Computed values

r²SCAN+rVV10 run on P-62m Pd2Ge(10-10) on R-3m SrZrN2(10-14) finished: shortest distance across = 1.96 Å, interface dipole = 2.40 eV
r²SCAN+rVV10 run on lead(111)/ditantalum silicide (101) (CuAl2 type) finished: work of separation = 1.91 J/m², work of adhesion (at most twice the metal's surface energy) = 0.93 J/m², contact angle = 0 degrees, spacing = 2.16 Å
r²SCAN+rVV10 run on CuPd(110)/yttrium orthovanadate (110) (zircon type) finished: spacing = 1.92 Å
HSE06 + SOC run on Ga0.625Al0.375N–Ga0.875Al0.125N heterointerface, (0001) orientation, at the in-plane lattice constant of GaN finished: electron barrier from the first layer into the second = -0.306 eV, theoretical first layer's gap = 3.881 eV, theoretical second layer's gap = 3.466 eV
r²SCAN+rVV10 run on P-4m2 AlInAs2(100) [zincblende (110)] on F-43m ZnSe(110) finished: work of separation = 1.46 J/m², shortest distance across = 2.39 Å, interface dipole = 0.10 eV
r²SCAN+rVV10 run on cubic tantalum carbide (100)/tetragonal barium orthostannate (001) interface finished: shortest distance across = 1.85 Å, interface dipole = 2.36 eV
a dielectric-dependent hybrid + SOC run on β-Ga2O3–β-Ga1.5In0.5O3 heterointerface, (001) orientation, at the in-plane lattice constant of β-In0.25Ga1.75O3 finished: electron barrier from the first layer into the second = -0.237 eV, theoretical first layer's gap = 4.800 eV, theoretical second layer's gap = 4.559 eV
r²SCAN+rVV10 run on anti-ThCr2Si2-type La2BiO2(101)/rhombohedral indium fluoride (01-12) interface (remark: this method failed a lab check: work of separation) finished: work of separation = 2.39 J/m²
DFT-HSE06 run on selenium occupying the germanium site at the interface of GaAs grown on (001)-oriented germanium, 1.55·10¹⁴ at./cm² finished: segregation energy (from the interior of Ge) = -0.50 eV, shift of the band offsets (GaAs less Ge) = 0.40 eV
r²SCAN+rVV10 with HSE06 band edges run on NaCl-type lanthanum bismuthide (100) on α-CdP2(100) (remark: this method failed a lab check: a barrier's change between two metals on one substrate) finished: electron barrier = 1.15 eV, hole barrier = 0.97 eV
r²SCAN with HSE06 band edges run on Yb3Si5 on In2AsP(110) (remark: this method failed a lab check: a barrier's change between two contacts on one III–V crystal; this method failed a lab check: a barrier's change between two nitrides or other such compounds on Si or Ge) finished: electron barrier = -0.13 eV, hole barrier = 0.88 eV
DFT-r2SCAN run on VB on F-terminated diamond(001) finished: interface energy = -0.80 J/m²
r²SCAN+rVV10 run on I-42m Zr3GeO8(001) on Fm-3m Ni(100) (remark: this method missed its lab check) finished: static permittivity of the film along the normal = 15.7
HSE06 + SOC run on Si0.875Sn0.125/Si0.65625Ge0.34375 on Si0.75Ge0.25(001) finished: electron barrier from the first layer into the second = 0.145 eV, hole barrier from the first layer into the second = 0.130 eV, theoretical first layer's gap = 0.721 eV, theoretical second layer's gap = 0.996 eV
r²SCAN+rVV10 run on tin(100)/gallium oxide (0001) (corundum structure) finished: spacing = 2.45 Å
r²SCAN with HSE06 band edges run on FeCo2Ga deposited on 6H-SiC(0001) (remark: this method failed its lab check) finished: electron barrier = 0.93 eV, hole barrier = 1.98 eV